DFT results

With CHGNet 0.3.0 (machine-learned potential), we obtain for InGaPSb [#25] (+3% uniaxial strain along [100]) (remark: doubtful: it relaxed to a cell whose proportions differ from the given one's by over 8%; without LO-TO splitting) a highest zone-center phonon of 224 cm⁻¹.

With r²SCAN+SOC, we obtain for Sn5SSe2Te2 [#107] a formation energy of -0.3 eV per atom.

With DFT-PBEsol, we obtain for Cd3HgSb4As4 [#160] (+4.5% biaxial strain in the (0001) plane) a volume of 26 Å³ per atom.

With MACE-MPA-0 (machine-learned potential), we obtain for WC-type niobium(III) nitride (+3.6% shear strain between [11-20] and [0001]) a lowest optical phonon at the zone centre (negative if imaginary) of 504.8 cm⁻¹.